First-principles data

Task: estimate the r2SCAN with semicore states result for an O atom (bonded to 2 In and 1 Ga at 1.84 to 2.18 Å) in amorphous In-Ga oxide (In:Ga = 1:2) (defect-free, quenched sample 8) (remark: such values missed their lab check; a learned potential made the glass).
Answer: ¹⁷O quadrupolar coupling constant C_Q 5.84 MHz

Task: estimate the r2SCAN with semicore states result for an O atom (bonded to 3 Ga at 1.85 to 2.00 Å) (the lower in coupling of 2 such) in a-Ga$_{2}$O$_{3}$ (undefected host, quenched structure no. 5) (remark: such values missed their lab check; a learned potential made the glass).
Answer: ¹⁷O quadrupolar coupling constant C_Q 5.10 MHz

Q: What does r2SCAN with semicore states give for an O atom (bonded to 3 Ga at 1.84 to 1.88 Å) (the lower in coupling of 2 such) in amorphous In-Ga oxide (In:Ga = 1:5) (defect-free, quenched sample 6) (remark: such values missed their lab check; a learned potential made the glass)?
A: The ¹⁷O quadrupolar coupling constant C_Q is 5.46 MHz.

Q: What does LAK on r2SCAN geometries give for an O atom (bonded to 2 Ga and 1 Zn; 3.11 Å from the defect) at interstitial H (charge -1; as H on metal; nearest metals Zn at 1.6 Å, Ga at 1.7 Å, Ga at 3.5 Å, In at 3.5 Å and In at 3.6 Å) in In-Ga-Zn oxide (amorphous, 1:1:2 metal atomic ratio) (remark: such values missed their lab check; a learned potential made the glass; usually not the lowest form at this charge)?
A: The ¹⁷O quadrupolar coupling constant C_Q is 5.00 MHz.

Task: estimate the HSE06 on r2SCAN geometries result for an O atom (bonded to 3 In and 1 Zn; 2.99 Å from the defect) at interstitial H (charge -1; as H on metal; nearest metals In at 1.9 Å, In at 2.0 Å, Zn at 2.3 Å, Zn at 2.8 Å and In at 3.2 Å) in In-Ga-Zn oxide (amorphous, 3:1:2 metal atomic ratio) (remark: such values missed their lab check; a learned potential made the glass; usually not the lowest form at this charge).
Answer: ¹⁷O quadrupolar coupling constant C_Q -1.74 MHz

Task: estimate the r²SCAN result for an O atom (bonded to 4 Zn; to 5 Zn without the defect; 3.78 Å from the defect) at interstitial H (charge -1; as a hydroxyl; nearest metals Zn at 2.4 Å, Zn at 2.4 Å, Zn at 2.4 Å, Zn at 2.6 Å and Zn at 2.7 Å) in In-Zn-O in the amorphous phase (In:Zn at. ratio 1:5) (remark: such values missed their lab check; a learned potential made the glass; metals trap two of the electrons, and in HSE06 such forms are almost never as stable as charge +1; includes a lasting rearrangement of the glass).
Answer: ¹⁷O quadrupolar coupling constant C_Q 3.70 MHz and quadrupolar asymmetry 0.38

Task: estimate the HSE06 on r2SCAN geometries result for an O atom (bonded to 2 Ga and 1 Zn; 3.60 Å from the defect) at interstitial H (charge +1; as a hydroxyl; nearest metals Ga at 2.3 Å, In at 2.5 Å, In at 2.5 Å, Ga at 2.6 Å and Ga at 2.8 Å) in In-Ga-Zn oxide (amorphous, 1:4:1 metal atomic ratio) (remark: such values missed their lab check; a learned potential made the glass).
Answer: ¹⁷O quadrupolar coupling constant C_Q 5.66 MHz

Q: What does r²SCAN give for an O atom (bonded to 3 Ga and 1 Zn; 3.45 Å from the defect) at interstitial H (charge +1; as a hydroxyl; nearest metals Ga at 2.4 Å, Zn at 2.5 Å, Zn at 2.5 Å, Ga at 2.6 Å and Ga at 2.8 Å) in Ga-Zn-O in the amorphous phase (Ga:Zn at. ratio 5:1) (remark: such values missed their lab check; a learned potential made the glass)?
A: The ¹⁷O quadrupolar coupling constant C_Q is -2.83 MHz and the quadrupolar asymmetry is 0.63.

Q: What does HSE06 on r2SCAN geometries give for an O atom (bonded to 3 In and 1 Zn; 3.14 Å from the defect) at interstitial H (charge +1; as a hydroxyl; nearest metals Zn at 2.4 Å, In at 2.6 Å, In at 2.7 Å, In at 2.8 Å and Zn at 2.8 Å) in amorphous In-Zn oxide (In:Zn = 5:1) (remark: such values missed their lab check; a learned potential made the glass)?
A: The ¹⁷O quadrupolar coupling constant C_Q is 2.43 MHz.

Q: What does r2SCAN with semicore states give for an O atom (bonded to 2 In and 2 Zn at 1.98 to 2.20 Å) in In-Zn-O in the amorphous phase (In:Zn at. ratio 1:1) (undefected host, quenched structure no. 6) (remark: such values missed their lab check; a learned potential made the glass)?
A: The ¹⁷O quadrupolar coupling constant C_Q is 3.70 MHz.

Task: estimate the r2SCAN with semicore states result for an O atom (bonded to 2 In and 2 Zn at 1.99 to 2.28 Å) in In-Ga-Zn oxide (amorphous, 5:1:3 metal atomic ratio) (undefected host, quenched structure no. 5) (remark: such values missed their lab check; a learned potential made the glass).
Answer: ¹⁷O quadrupolar coupling constant C_Q -1.56 MHz

Q: What does HSE06 on r2SCAN geometries give for an O atom (bonded to 3 In; 2.92 Å from the defect) at interstitial H (charge +1; as a hydroxyl; nearest metals Ga at 2.5 Å, In at 2.7 Å, In at 2.8 Å, Ga at 3.1 Å and In at 3.1 Å) in In-Ga-O in the amorphous phase (In:Ga at. ratio 2:1) (remark: such values missed their lab check; a learned potential made the glass; includes a lasting rearrangement of the glass)?
A: The ¹⁷O quadrupolar coupling constant C_Q is 5.62 MHz.

Q: What does HSE06 on r2SCAN geometries give for an O atom (bonded to 2 In and 1 Ga; 3.29 Å from the defect) at an O vacancy holding one H (charge +1; as H on metal; the missing O was bonded to 3 In and 1 Zn; nearest metals In at 2.2 Å, In at 2.3 Å, Zn at 2.7 Å, In at 2.7 Å and Zn at 3.6 Å) in In-Ga-Zn oxide (amorphous, 10:1:1 metal atomic ratio) (remark: such values missed their lab check; a learned potential made the glass)?
A: The ¹⁷O quadrupolar coupling constant C_Q is 4.68 MHz.

Task: estimate the LAK on r2SCAN geometries result for an O atom (bonded to 1 In and 2 Ga; 3.99 Å from the defect) at interstitial H (charge -1; as a hydroxyl; nearest metals Zn at 2.5 Å, Ga at 2.5 Å, Ga at 2.6 Å, Zn at 2.9 Å and Ga at 3.1 Å) in In-Ga-Zn oxide (amorphous, 1:2:1 metal atomic ratio) (remark: such values missed their lab check; a learned potential made the glass; it may ionize in a larger cell; metals trap two of the electrons, and in HSE06 such forms are almost never as stable as charge +1; includes a lasting rearrangement of the glass).
Answer: ¹⁷O quadrupolar coupling constant C_Q -4.42 MHz

Task: estimate the LAK on r2SCAN geometries result for an O atom (bonded to 1 In and 3 Zn; 3.13 Å from the defect) at interstitial H (charge -1; as H on metal; nearest metals Zn at 1.8 Å, In at 1.9 Å, Zn at 2.3 Å, Zn at 2.9 Å and In at 3.5 Å) in In-Zn-O in the amorphous phase (In:Zn at. ratio 2:1) (remark: such values missed their lab check; a learned potential made the glass; usually not the lowest form at this charge).
Answer: ¹⁷O quadrupolar coupling constant C_Q 1.92 MHz

Task: estimate the HSE06 on r2SCAN geometries result for an O atom (bonded to 2 In and 2 Ga; 3.35 Å from the defect) at an O vacancy with one H 2.2 Å away (charge -1; as H on metal; the missing O was bonded to 2 In and 1 Ga; the metals nearest to the vacant site are In at 1.4 Å, In at 1.9 Å, Ga at 2.9 Å, Zn at 3.0 Å and Ga at 3.1 Å) in reduced-density amorphous InGaZnO$_{4}$ (ρ = 5.53 g cm⁻³) (remark: such values missed their lab check; a learned potential made the glass; it may ionize in a larger cell; metals trap two of the electrons, and in HSE06 such forms are almost never as stable as charge +1).
Answer: ¹⁷O quadrupolar coupling constant C_Q -3.05 MHz

Q: What does r²SCAN give for an O atom (bonded to 2 In and 1 Ga; 2.65 Å from the defect) at an O vacancy holding two H (charge 0; as two H on metals; the missing O was bonded to 1 In and 2 Ga; nearest metals Ga at 2.1 Å, In at 2.1 Å, Ga at 2.4 Å, Ga at 3.2 Å and In at 3.7 Å) in In-Ga-Zn oxide (amorphous, 3:2:1 metal atomic ratio) (remark: such values missed their lab check; a learned potential made the glass)?
A: The ¹⁷O quadrupolar coupling constant C_Q is 5.61 MHz and the quadrupolar asymmetry is 0.47.

Q: What does LAK on r2SCAN geometries give for an O atom (bonded to 2 Ga and 1 Zn; 3.45 Å from the defect) at an O vacancy with one H 3.4 Å away (charge +1; as H on metal; the missing O was bonded to 2 Ga and 1 Zn; the metals nearest to the vacant site are Ga at 1.7 Å, Ga at 2.0 Å, Zn at 2.1 Å, Ga at 3.3 Å and Zn at 3.4 Å) in Ga-Zn-O in the amorphous phase (Ga:Zn at. ratio 2:1) (remark: such values missed their lab check; a learned potential made the glass)?
A: The ¹⁷O quadrupolar coupling constant C_Q is 4.25 MHz.

Q: What does r²SCAN give for an O atom (bonded to 1 Ga and 3 Zn; 3.43 Å from the defect) at an O vacancy (charge +2; the missing O was bonded to 1 In, 1 Ga and 2 Zn; nearest metals Ga at 2.1 Å, Zn at 2.4 Å, In at 2.6 Å, Zn at 2.8 Å and In at 3.1 Å) in In-Ga-Zn oxide (amorphous, 2:1:2 metal atomic ratio) (remark: such values missed their lab check; a learned potential made the glass; includes a lasting rearrangement of the glass)?
A: The ¹⁷O quadrupolar coupling constant C_Q is 1.59 MHz and the quadrupolar asymmetry is 0.66.

Q: What does LAK on r2SCAN geometries give for an O atom (bonded to 2 Ga and 1 Zn at 1.80 to 2.02 Å) in Ga-Zn-O in the amorphous phase (Ga:Zn at. ratio 1:1) (undefected host, quenched structure no. 6) (remark: such values missed their lab check; a learned potential made the glass; the sign means little, as η is near 1)?
A: The ¹⁷O quadrupolar coupling constant C_Q is 4.12 MHz.

Task: estimate the LAK on r2SCAN geometries result for an O atom (bonded to 1 In, 1 Ga and 1 Zn at 1.82 to 2.10 Å) in In-Ga-Zn oxide (amorphous, 2:1:3 metal atomic ratio) (undefected host, quenched structure no. 7) (remark: such values missed their lab check; a learned potential made the glass).
Answer: ¹⁷O quadrupolar coupling constant C_Q 4.62 MHz

Task: estimate the LAK on r2SCAN geometries result for an O atom (bonded to 1 In and 3 Zn; 3.30 Å from the defect) at an O vacancy holding two H (charge 0; as two H on metals; the missing O was bonded to 1 In and 3 Zn; nearest metals Zn at 1.9 Å, Zn at 2.0 Å, In at 2.1 Å, Zn at 2.7 Å and Zn at 2.9 Å) in amorphous In-Zn oxide (In:Zn = 1:2) (remark: such values missed their lab check; a learned potential made the glass).
Answer: ¹⁷O quadrupolar coupling constant C_Q 0.92 MHz

Q: What does LAK on r2SCAN geometries give for an O atom (bonded to 2 In, 1 Ga and 1 Zn at 1.88 to 2.53 Å) in amorphous In-Ga-Zn oxide (In:Ga:Zn = 3:1:1) (defect-free, quenched sample 6) (remark: such values missed their lab check; a learned potential made the glass; the sign means little, as η is near 1)?
A: The ¹⁷O quadrupolar coupling constant C_Q is 2.65 MHz.

Q: What does r²SCAN give for an O atom (bonded to 3 In and 1 Ga; 2.89 Å from the defect) at interstitial H (charge -1; as a hydroxyl; nearest metals Ga at 2.2 Å, Zn at 2.3 Å, In at 2.4 Å, In at 3.0 Å and In at 3.0 Å) in In-Ga-Zn oxide (amorphous, 2:1:1 metal atomic ratio) (remark: such values missed their lab check; a learned potential made the glass; it may ionize in a larger cell; metals trap two of the electrons, and in HSE06 such forms are almost never as stable as charge +1)?
A: The ¹⁷O quadrupolar coupling constant C_Q is -1.97 MHz and the quadrupolar asymmetry is 0.62.

Task: estimate the LAK on r2SCAN geometries result for an O atom (bonded to 2 In and 2 Zn; 3.00 Å from the defect) at an O vacancy holding one H (charge +1; as H on metal; the missing O was bonded to 1 In, 1 Ga and 2 Zn; nearest metals Ga at 1.8 Å, Zn at 2.0 Å, In at 2.5 Å, Zn at 2.6 Å and Ga at 3.2 Å) in In-Ga-Zn oxide (amorphous, 1:1:4 metal atomic ratio) (remark: such values missed their lab check; a learned potential made the glass).
Answer: ¹⁷O quadrupolar coupling constant C_Q -2.07 MHz

Q: What does r²SCAN give for an O atom (neighbours In at 2.16 Å (which has 6 O), In at 2.19 Å (6 O), In at 2.19 Å (4 O), In at 2.35 Å (6 O); 2.59 Å from the defect) at interstitial H (charge -1; as H on metal; nearest metals In at 1.9 Å, In at 2.7 Å, In at 2.9 Å, In at 3.1 Å and In at 3.2 Å) in amorphous In2O3 (remark: such values missed their lab check; a learned potential made the glass; usually not the lowest form at this charge; the sign means little, as η is near 1)?
A: The ¹⁷O quadrupolar coupling constant C_Q is 0.93 MHz and the quadrupolar asymmetry is 0.99.

Task: estimate the r2SCAN with semicore states result for an O atom (bonded to 2 In and 1 Ga at 1.83 to 2.14 Å) in amorphous In-Ga oxide (In:Ga = 1:1) (defect-free, quenched sample 7) (remark: such values missed their lab check; a learned potential made the glass).
Answer: ¹⁷O quadrupolar coupling constant C_Q 4.26 MHz

Q: What does LAK on r2SCAN geometries give for an O atom (bonded to 2 In and 1 Ga; to 3 In and 1 Ga without the defect; 3.39 Å from the defect) at interstitial H (charge +1; as a hydroxyl; nearest metals Ga at 2.4 Å, In at 2.6 Å, In at 2.7 Å, In at 2.8 Å and In at 3.1 Å) in In-Ga-O in the amorphous phase (In:Ga at. ratio 3:1) (remark: such values missed their lab check; a learned potential made the glass)?
A: The ¹⁷O quadrupolar coupling constant C_Q is 3.03 MHz.

Q: What does HSE06 on r2SCAN geometries give for an O atom (bonded to 3 In and 1 Zn; 2.39 Å from the defect) at two interstitial H from a split H2 (charge 0; as one H on metal and a hydroxyl; the metals nearest to either H are In at 1.8 Å, In at 2.6 Å, In at 2.6 Å, In at 2.6 Å and In at 2.7 Å) in In-Ga-Zn oxide (amorphous, 4:1:1 metal atomic ratio) (remark: such values missed their lab check; a learned potential made the glass)?
A: The ¹⁷O quadrupolar coupling constant C_Q is 4.24 MHz.

Q: What does HSE06 on r2SCAN geometries give for an O atom (neighbours Zn at 1.84 Å (which has 3 O), Zn at 1.98 Å (4 O), Zn at 2.00 Å (4 O), Zn at 2.02 Å (4 O); 3.3 Å from the defect) at an O vacancy (charge +2; the missing O was bonded to 4 Zn; nearest metals Zn at 2.4 Å, Zn at 2.5 Å, Zn at 2.7 Å, Zn at 2.8 Å and Zn at 3.2 Å) in Ga-Zn-O in the amorphous phase (Ga:Zn at. ratio 1:2) (remark: such values missed their lab check; a learned potential made the glass)?
A: The ¹⁷O quadrupolar coupling constant C_Q is 1.41 MHz and the quadrupolar asymmetry is 0.35.

Task: estimate the LAK on r2SCAN geometries result for an O atom (neighbours Ga at 1.86 Å (which has 4 O), Zn at 1.91 Å (4 O), Zn at 2.00 Å (4 O), Zn at 2.14 Å (5 O); 3.31 Å from the defect) at an O vacancy with one H 3.7 Å away (charge -1; as H on metal; the missing O was bonded to 1 Ga and 3 Zn; the metals nearest to the vacant site are Ga at 1.3 Å, Ga at 1.7 Å, Zn at 2.3 Å, Zn at 3.3 Å and Zn at 3.4 Å) in In-Ga-Zn oxide (amorphous, 1:3:6 metal atomic ratio) (remark: such values missed their lab check; a learned potential made the glass; metals trap two of the electrons, and in HSE06 such forms are almost never as stable as charge +1).
Answer: ¹⁷O quadrupolar coupling constant C_Q 2.08 MHz and quadrupolar asymmetry 0.67

Task: estimate the r2SCAN with semicore states result for an O atom (bonded to 1 In, 2 Ga and 1 Zn at 1.85 to 2.33 Å) in In-Ga-Zn oxide (amorphous, 2:3:1 metal atomic ratio) (undefected host, quenched structure no. 4) (remark: such values missed their lab check; a learned potential made the glass).
Answer: ¹⁷O quadrupolar coupling constant C_Q 2.60 MHz